{"compound": "chromium niobate", "space_group": "I-4m2", "system": "+1% biaxial strain in the (001) plane", "method": "PET-OMat-S (machine-learned potential)", "strain energy [meV/atom]": 2.566, "average in-plane normal stress (+ tensile, − compressive) [GPa]": 3.281}
{"compound": "C14 Zn2Ti", "system": "+3% biaxial strain in the (0001) plane, other dimensions held", "method": "PET-OMat-S (machine-learned potential)", "strain energy [meV/atom]": 18.30, "average in-plane normal stress (+ tensile, − compressive) [GPa]": 5.994}
{"compound": "Ba2ZrTiO6", "space_group": "P4/mmm", "system": "+1% biaxial strain in the (110) plane", "method": "rigid-ion Morse (force field)", "strain energy [meV/atom]": 2.834, "average in-plane normal stress (+ tensile, − compressive) [GPa]": 3.229}
{"compound": "alpha-quartz silica", "space_group": "P3_121", "system": "-3% biaxial strain in the (0001) plane", "method": "Tersoff (force field)", "strain energy [meV/atom]": 8.286, "average in-plane normal stress (+ tensile, − compressive) [GPa]": -3.233}
{"compound": "MoSSe", "system": "sheet, +1% biaxial strain in its plane", "method": "DFT (PBE)", "strain energy [meV/atom]": 2.594, "average in-plane stress (tensile positive) [N/m]": 1.433}
{"compound": "SnPb4Se5", "space_group": "I4/mmm", "system": "+0.75% shear strain between [100] and [001]", "method": "PET-OMAD-S (machine-learned potential)", "strain energy [meV/atom]": 0.054, "shear stress [GPa]": 0.078}
{"compound": "C49 titanium disilicide", "space_group": "Cmcm", "system": "+0.75% biaxial strain in the (001) plane", "method": "DFT (PBEsol)", "strain energy [meV/atom]": 1.160, "average in-plane normal stress (+ tensile, − compressive) [GPa]": 1.981}
{"compound": "carbon", "system": "atomically thin sheet, -0.8% biaxial strain in its plane", "method": "DFT (PBEsol)", "strain energy [meV/atom]": 4.935, "average in-plane stress (tensile positive) [N/m]": -3.503}
{"compound": "ZnCdO2", "space_group": "Pmc2_1", "system": "+1.5% uniaxial strain along [100]", "method": "DFT (PBE)", "strain energy [meV/atom]": 0.785, "uniaxial normal stress (compression negative) [GPa]": 1.222}
{"compound": "Bi5Sb3Se12", "space_group": "Pm", "system": "+1.8% shear strain between [100] and [010]", "method": "MACE-MPA-0+D3(BJ) (machine-learned potential)", "strain energy [meV/atom]": 0.687, "shear stress [GPa]": 0.442}
{"compound": "BaLiAgGeSe4", "space_group": "I-4", "system": "+1% uniaxial strain along [001]", "method": "r2SCAN meta-GGA", "strain energy [meV/atom]": 0.248, "uniaxial normal stress (compression negative) [GPa]": 0.290}
{"compound": "Al2PAs", "space_group": "R3m", "system": "-0.5% biaxial strain in the (0001) plane", "method": "PET-MAD-S 1.6 (machine-learned potential)", "strain energy [meV/atom]": 0.525, "average in-plane normal stress (+ tensile, − compressive) [GPa]": -0.813}